First-principles data

| Compound | Space group | Case | Method | Remark | Result |
|---|---|---|---|---|---|
| monoclinic zirconium dioxide | - | Al replacing Zr complexed with Ge replacing Zr, charge 0, spin 1/2, about C1 symmetry, nucleus: O with 4 Zr at 2.13 to 2.29 Å, 2.83 Å from the atom with the most spin | r2SCAN on HSE06 geometries | a lower, rearranged state exists; in a test radical the isotropic part was over 25% off the all-electron value | ¹⁷O hyperfine coupling (Axx + Ayy + Azz)/3 -3.94 MHz; axial component of the ¹⁷O hyperfine tensor, (A∥ − A_iso)/2 -3.11 MHz |
| sapphire (aluminum oxide) | - | Pt replacing Al, charge +2, spin 1/2, about C1 symmetry, nucleus: O with 4 Al at 1.85 to 2.00 Å, 3.49 Å from the atom with the most spin | HSE06 | - | ¹⁷O hyperfine coupling (Axx + Ayy + Azz)/3 -3.28 MHz; axial component of the ¹⁷O hyperfine tensor, (A∥ − A_iso)/2 -5.44 MHz; ¹⁷O quadrupolar coupling constant CQ 1.95 MHz; asymmetry of the EFG tensor 0.61; local spin population from Voronoi analysis 0.029 electrons; s contribution to the site's PAW-sphere spin magnetisation 0.001 electrons |
| cubic yttria | Ia-3, no. 206 | F replacing O complexed with N replacing O, charge +1, spin 1/2, about C1 symmetry, nucleus: O with 4 Y at 2.21 to 2.34 Å, 4.64 Å from the atom with the most spin | DD-PBE0 on HSE06 geometries | - | ¹⁷O hyperfine coupling (Axx + Ayy + Azz)/3 -5.69 MHz; axial component of the ¹⁷O hyperfine tensor, (A∥ − A_iso)/2 -2.34 MHz; ¹⁷O quadrupolar coupling constant CQ -0.72 MHz; local spin population from Voronoi analysis 0.013 electrons |
| rock salt magnesia | - | B replacing Mg complexed with Na replacing Mg, charge -1, spin 1/2, about Cs symmetry, nucleus: O with 1 B at 1.52 Å, 4 Mg at 2.08 to 2.44 Å and 1 Na at 2.19 Å, 1.52 Å from the atom with the most spin, mean of 2 alike | HSE06 | - | ¹⁷O hyperfine coupling (Axx + Ayy + Azz)/3 -61.4 MHz; axial component of the ¹⁷O hyperfine tensor, (A∥ − A_iso)/2 -5.94 MHz; ¹⁷O quadrupolar coupling constant CQ -4.89 MHz; asymmetry of the EFG tensor 0.37; local spin population from Voronoi analysis 0.043 electrons; s contribution to the site's PAW-sphere spin magnetisation 0.006 electrons |
| m-hafnia | - | Nb replacing Hf complexed with a N interstitial defect, charge +1, spin 1/2, about C1 symmetry, nucleus: O with 1 Nb at 1.98 Å and 2 Hf at 2.10 to 2.14 Å, 2.9 Å from the atom with the most spin | DD-PBE0 on HSE06 geometries | this charge is never the stable one | ¹⁷O hyperfine coupling (Axx + Ayy + Azz)/3 -3.91 MHz; axial component of the ¹⁷O hyperfine tensor, (A∥ − A_iso)/2 -2.63 MHz; local spin population from Voronoi analysis 0.011 electrons |
| A-type lanthana | - | Ge replacing La, charge -2, spin 1/2, about C1 symmetry, nucleus: O with 5 La at 2.39 to 2.81 Å, 3.43 Å from the atom with the most spin | r2SCAN on HSE06 geometries | this charge is never the stable one; in a test radical the isotropic part was over 25% off the all-electron value | ¹⁷O hyperfine coupling (Axx + Ayy + Azz)/3 -10.7 MHz; axial component of the ¹⁷O hyperfine tensor, (A∥ − A_iso)/2 -2.73 MHz |
| rutile GeO2 | P42/mnm | As on Ge's site next to a vacancy of Ge, charge -2, spin 1/2, about C1 symmetry, nucleus: O with 2 Ge at 1.77 Å, 2.78 Å from the atom with the most spin | PBEsol on HSE06 geometries | - | ¹⁷O hyperfine coupling (Axx + Ayy + Azz)/3 -5.03 MHz; axial component of the ¹⁷O hyperfine tensor, (A∥ − A_iso)/2 -8.07 MHz; local spin population from Voronoi analysis 0.052 electrons |
| β-Ga2O3 | C2/m | Be on Ga's site next to Be on Ga's site, charge -1, spin 1/2, on the Ga site with 4 O at a mean 1.84 Å and the Ga site with 4 O at a mean 1.84 Å, about Cs symmetry, nucleus: O with 2 Be at 1.81 Å and 1 Ga at 2.12 Å, with the most spin | HSE06 | - | ¹⁷O hyperfine coupling (Axx + Ayy + Azz)/3 -61.0 MHz; axial component of the ¹⁷O hyperfine tensor, (A∥ − A_iso)/2 -133 MHz; ¹⁷O quadrupolar coupling constant CQ -13.5 MHz; asymmetry of the EFG tensor 0.08; local spin population from Voronoi analysis 0.889 electrons; s contribution to the site's PAW-sphere spin magnetisation 0.014 electrons |